First-principles data

Y2O2S (P63/mmc) by DFT (r2SCAN) => ΔHf -3.5 eV atom⁻¹
CaCeAg2Cl8 (P2/m) by hybrid DFT (HSE06) => calculated band-gap energy 1.3 eV